Simulation summary

compound & symmetry & system & method & remark & result \\
\hline
a-InZnO (In:Zn = 5:1) & - & In atom (neighbours O at 2.04, 2.11, 2.15, 2.19 and 2.55 Å; nearest metal In at 3.21 Å; 2.26 Å from the defect) at an O vacancy with one H 2.6 Å away (charge 0; as H on metal; the missing O was bonded to 3 In; the metals nearest to the vacant site are In at 2.0 Å, In at 2.1 Å, In at 2.3 Å, Zn at 3.3 Å and Zn at 3.3 Å) & LAK on r2SCAN geometries & a learned potential made the glass; it may ionize in a larger cell; this form is never the stable one in HSE06 & N$_{s}$↑ − N$_{s}$↓ in the atom's PAW sphere 0.011 electrons; p-orbital spin population in the atom's PAW sphere 0.003 electrons; local d spin magnetization in the PAW sphere 0.004 electrons \\
cubic Ta (tantalum) & #229 & bound vacancy–sulfur pair, S next to 5 Ta & r²SCAN & - & Bader charge on S -1.30 e; V$_{Bader}$(S) 18.7 Å^3 \\